Calculated properties

GGA-PBE run on WTi3C4 [R-3m, no. 166], (11-20)-oriented surface, 7.7 Å thick film finished: density of electronic states g(E) within roughly 0.2 eV on either side of the Fermi level = 0.368 states/eV per atom
WC run on Pt2GaSb [Pmn21, no. 31] finished: density of electronic states g(E) within roughly 0.2 eV on either side of the Fermi level = 0.257 states/eV per atom
GGA-PBEsol run on LaPtIn [P-62m, no. 189], (10-10)-oriented surface, 19.8 Å thick film finished: density of electronic states g(E) within roughly 0.2 eV on either side of the Fermi level = 0.774 states/eV per atom
rev-vdW-DF2 run on TiCoSi [Pnma], (001) surface, 10.3 Å film finished: density of electronic states g(E) within roughly 0.2 eV on either side of the Fermi level = 1.094 states/eV per atom